Task: estimate the DFT-r2SCAN result for substitutional Zr on the La site in NP-LaPdSn (1 of 8 replaced).
Answer: energy of substitution 1.2 eV

Q: What does MS2 give for substitutional Ca on the Ba site in Ba2Mg17 (R-3m) (1 of 4 replaced) (remark: doubtful: it includes the strain energy of another functional's geometry)?
A: The energy of substitution is 0.6 eV.

Task: estimate the optB88-vdW result for substitutional P on the Te site (site 3 of 4) in Cd5ZnS2Te4 (P1) (1 of 8 replaced) (remark: doubtful: it includes the strain energy of another functional's geometry).
Answer: energy of substitution 1.2 eV

Task: estimate the DFT-r2SCAN result for substitutional Ti on the In site in TiAl3-type Pd3In (I4/mmm) (1 of 8 replaced).
Answer: energy of substitution -0.3 eV

Task: estimate the DFT-r2SCAN result for substitutional Ta on the Mo site in W3MoCrN5 (P3m1) (1 of 4 replaced).
Answer: energy of substitution -1.8 eV

Task: estimate the DFT (LDA) result for substitutional Ag on the Zn site in Ba3Au2Zn2P4 (P-3m1) (1 of 8 replaced) (remark: doubtful: it includes the strain energy of another functional's geometry).
Answer: energy of substitution 0.3 eV

Task: estimate the DFT-r2SCAN result for substitutional Pd on the Ni site in ScRhNiZn (F-43m) (1 of 8 replaced).
Answer: energy of substitution -0.8 eV

Q: What does DFT-r2SCAN give for substitutional C on the N site in hexagonal tricobalt nitride (1 of 6 replaced) (remark: doubtful)?
A: The energy of substitution is 0.2 eV.

Q: What does DFT (LDA) give for substitutional Bi on the Si site (site 1 of 2) in SiSe2 (silicon diselenide) (P21/c) (1 of 8 replaced) (remark: doubtful: it includes the strain energy of another functional's geometry)?
A: The energy of substitution is 1.4 eV.

Q: What does DFT (LDA) give for Mo substituting for Nb (6-fold site) in Nb3B2 (P4/mbm) (1 in 18) (remark: doubtful: it includes the strain energy of another functional's geometry)?
A: The energy of substitution is 0.4 eV.

Task: estimate the PET-OMat-S (machine-learned potential) result for substitutional As on the P site (site 2 of 3) in SrP2 (P21/c) (1 of 24 replaced).
Answer: energy of substitution 0.2 eV

Task: estimate the DFT-r2SCAN result for substitutional In on the Sn site (6-fold site) in Sn4SbP2 (R-3m) (1 of 16 replaced).
Answer: energy of substitution -0.2 eV

Q: What does r2SCAN+D3(BJ)-ATM give for Al substituting for Zn (site 4 of 4) in Hg2Zn4STe5 (P1) (1 in 12) (remark: doubtful: it includes the strain energy of another functional's geometry)?
A: The energy of substitution is 0.6 eV.

Q: What does PET-OMat-S (machine-learned potential) give for substitutional Ga on the Sn site (14-fold site) in Nb4Sn3 (I4/mmm) (1 of 15 replaced)?
A: The energy of substitution is -0.1 eV.

Task: estimate the TM result for substitutional Ag on the Ti site in NiAs-type titanium(II) sulfide (1 of 18 replaced) (remark: doubtful: it includes the strain energy of another functional's geometry).
Answer: energy of substitution 3.6 eV

Task: estimate the r2SCAN+rVV10 result for substitutional S on the Te site (site 1 of 2) in ordered PbSe0.625Te0.375 (C2/m) (1 of 9 replaced).
Answer: energy of substitution -0.3 eV